When zinc-blende BeS is calculated with r²SCAN, the density is 2.35 g cm⁻³, the decomposition energy (negative if stable) is -1225 meV per atom and the cohesive energy is 4.59 eV atom⁻¹. When it is measured, the density is 2.36 g/cm³ (ZnS type) and the cohesive energy is 200.8 kcal/mol (zincblende).
We ran Eliashberg theory (on r²SCAN's linear response, with PBEsol's spin-orbit correction) on ScTaB4 (Immm) and found that its Sommerfeld coefficient γ (r2SCAN, SOC-corrected where applicable) is 1.94 mJ/(mol K²), its T_c (anisotropic Eliashberg, r2SCAN, any SOC correction included) is 0.0 K, its electron-phonon coupling constant λ is 0.17, its T_c from the isotropic Eliashberg equations using r2SCAN with any SOC correction applied is 0.0 K, its λ⟨ω²⟩ (r2SCAN, with any SOC correction) is 550 meV² and its Allen–Dynes logarithmic average frequency is 39.7 meV.
We ran r²SCAN on the (10-11) Hf2NiGa3 surface (R-3m) and found that its surface energy is 1.67 J m⁻².
When CaGeN2 (I-42d) is calculated with G0W0 with spin-orbit coupling, the calculated bandgap energy is 4.26 eV.
When HgCd2S3 (Imm2) is calculated with HSE06, the calculated smallest direct gap is 1.48 eV and the calculated band gap including spin-orbit coupling is 1.47 eV.
When Mg2AlCr3S8 (R-3m) is calculated with r²SCAN, the formation energy per atom is -1.28 eV atom⁻¹.
When the (130) BaRhSn4 surface (Cmcm) is calculated with r²SCAN, the work function φ is 4.02 eV.
When the (11-26) Sr2Fe3Sb(PO4)6 surface (R3) is calculated with r²SCAN+U+rVV10 (remark: perhaps lowered by a distortion), the surface energy is 1.07 J m⁻².
When Bi2TiO5 (Cmc21) is calculated with PBE0, the net spin moment is 0.00 μB/atom.
When 2H-TaTe2 (P63/mmc) is calculated with rev-vdW-DF2 (remark: the magnetic order is undecided), the max. atomic moment is 0.13 μ_B, the magnetization is 0.03 T, the abs(P(E_F)) is 9 % and the min(E_non-FM) − E_FM is 1 meV per magnetic atom.
We ran HSE06 on Li3TaO4 (P2/c) and found that its lattice thermal conductivity along the most conductive direction at 300 K from the Boltzmann transport equation with HSE06 is 3.09 W/m-K.
We ran r²SCAN+U on Nb4VO12 (P1) (remark: the magnetic order is undecided) and found that its net spin moment is 0.06 μB/atom.